PBEsol predicts that trigonal Co<sub>2</sub>PdNi<sub>3</sub> (No. 156) (under -3% of biaxial strain in the (0001) plane) has a lattice constant a of 2.449 Å and a lattice constant c of 12.43 Å.